DFT results

rhombohedral CoAg₆ [R3̄m] by PBEsol => crystallographic density Dx 10.50 g/cm3, nearest-neighbor distance averaged over all atoms 2.693 Å, a-axis lattice constant 4.486 Å, c lattice constant 19.22 Å, mean distance between the cobalt site and the 8 closest atoms 2.725 Å